{"formula": "gas-phase dissociation GeEt3Cl → GeEt2Cl + C2H5", "xc": "B2GP-PLYP-D3(BJ)//ωB97X-D3(BJ)", "remark": "not checked against measurements", "bond dissociation energy at 0 K [eV]": 3.23}
{"formula": "gas-phase dissociation SnCl2(NMe2) → SnCl(NMe2) + Cl", "xc": "PBE0-D3(BJ)//ωB97X-D3(BJ)", "remark": "not checked against measurements", "bond dissociation energy at 0 K [eV]": 2.30}
{"formula": "gas-phase dissociation As(OMe)3 → As(OMe)2 + OCH3", "xc": "r²SCAN-D4//ωB97X-D3(BJ)", "remark": "not checked against measurements", "bond dissociation energy at 0 K [eV]": 3.10}
{"formula": "vapor-phase elimination of atomic Cl from VOCl to give VO", "xc": "ωB97M-V//ωB97X-D3(BJ)", "remark": "not checked against measurements", "bond dissociation energy at 0 K [eV]": 4.53}
{"formula": "vapor-phase elimination of atomic Br from SiCl2BrI to give SiCl2I", "xc": "ωB97M-V//ωB97X-D3(BJ)", "remark": "not checked against measurements", "bond dissociation energy at 0 K [eV]": 3.78}
{"formula": "vapor-phase elimination of atomic Cl from TiCl4(OH2) to give TiCl3(OH2)", "xc": "PBE0-D3(BJ)//ωB97X-D3(BJ)", "remark": "not checked against measurements", "bond dissociation energy at 0 K [eV]": 3.21}
{"formula": "gas-phase dissociation Ir(C5Me5)(CO) → Ir(C5Me5) + CO", "xc": "B2GP-PLYP-D3(BJ)//ωB97X-D3(BJ)", "remark": "not checked against measurements; a ground state's spin is unsure", "bond dissociation energy at 0 K [eV]": 3.08}
{"formula": "gas-phase FeF2(CO)3 fragmentation yielding FeF2(CO)2 and CO", "xc": "PBE0-D3(BJ)//ωB97X-D3(BJ)", "remark": "not checked against measurements", "bond dissociation energy at 0 K [eV]": 0.23}
{"formula": "gas-phase GeCl4(NH3) fragmentation yielding GeCl4 and NH3", "xc": "ωB97M-V//ωB97X-D3(BJ)", "remark": "not checked against measurements", "bond dissociation energy at 0 K [eV]": 0.14}
{"formula": "gas-phase dissociation Ni(CO)(CNMe) → Ni(CO) + CNMe", "case": "CNMe: methyl isocyanide", "xc": "B2GP-PLYP-D3(BJ)//ωB97X-D3(BJ)", "remark": "not checked against measurements", "bond dissociation energy at 0 K [eV]": 2.27}
{"formula": "gas-phase MoCl5(SH) fragmentation yielding MoCl5 and SH", "xc": "r²SCAN-D4//ωB97X-D3(BJ)", "remark": "not checked against measurements", "bond dissociation energy at 0 K [eV]": 0.96}
{"formula": "gas-phase dissociation MoCl4(NEtMe) → MoCl4 + NEtMe", "xc": "B2GP-PLYP-D3(BJ)//ωB97X-D3(BJ)", "remark": "not checked against measurements", "bond dissociation energy at 0 K [eV]": 2.12}
{"formula": "vapor-phase elimination of atomic H from InH(OH)2 to give In(OH)2", "xc": "r²SCAN-D4//ωB97X-D3(BJ)", "remark": "not checked against measurements", "bond dissociation energy at 0 K [eV]": 2.74}
{"formula": "gas-phase dissociation Ni(CO)3(py) → Ni(CO)2(py) + CO", "case": "py: pyridine", "xc": "B2GP-PLYP-D3(BJ)//ωB97X-D3(BJ)", "remark": "not checked against measurements", "bond dissociation energy at 0 K [eV]": 1.54}
{"formula": "the gas-phase dissociation AsH(NHMe)2 → As(NHMe)2 + H", "xc": "B2GP-PLYP-D3(BJ)//ωB97X-D3(BJ)", "remark": "not checked against measurements", "bond dissociation energy at 0 K [eV]": 2.85}
{"formula": "vapor-phase elimination of atomic Cl from CuCl2 to give CuCl", "xc": "ωB97M-V//ωB97X-D3(BJ)", "remark": "not checked against measurements; the double hybrid and the other functionals disagree", "bond dissociation energy at 0 K [eV]": 2.53}
{"formula": "vapor-phase elimination of atomic H from SiH3(NiPr2) to give SiH2(NiPr2)", "xc": "B2GP-PLYP-D3(BJ)//ωB97X-D3(BJ)", "remark": "not checked against measurements", "bond dissociation energy at 0 K [eV]": 3.68}
{"formula": "vapor-phase elimination of atomic Cl from PtCl(CO) to give Pt(CO)", "xc": "B2GP-PLYP-D3(BJ)//ωB97X-D3(BJ)", "remark": "not checked against measurements", "bond dissociation energy at 0 K [eV]": 2.98}
{"formula": "gas-phase In(NCO)3 fragmentation yielding In(NCO)2 and NCO", "xc": "ωB97M-V//ωB97X-D3(BJ)", "remark": "not checked against measurements", "bond dissociation energy at 0 K [eV]": 3.54}
{"formula": "vapor-phase elimination of atomic Cl from TiOCl to give TiO", "xc": "B2GP-PLYP-D3(BJ)//ωB97X-D3(BJ)", "remark": "not checked against measurements", "bond dissociation energy at 0 K [eV]": 4.58}
{"formula": "the gas-phase dissociation InMe3(PH3) → InMe3 + PH3", "xc": "ωB97M-V//ωB97X-D3(BJ)", "remark": "not checked against measurements", "bond dissociation energy at 0 K [eV]": 0.28}
{"formula": "vapor-phase elimination of atomic I from CHI2 to give CHI", "xc": "ωB97M-V//ωB97X-D3(BJ)", "remark": "not checked against measurements; a ground state's spin is unsure", "bond dissociation energy at 0 K [eV]": 2.41}
{"formula": "gas-phase dissociation IrCp(CO)(PH3) → Ir(CO)(PH3) + Cp", "xc": "ωB97M-V//ωB97X-D3(BJ)", "remark": "not checked against measurements", "bond dissociation energy at 0 K [eV]": 3.82}
{"formula": "gas-phase dissociation Ti(vinyl)(OMe)3 → Ti(vinyl)(OMe)2 + OCH3", "xc": "r²SCAN-D4//ωB97X-D3(BJ)", "remark": "not checked against measurements", "bond dissociation energy at 0 K [eV]": 4.34}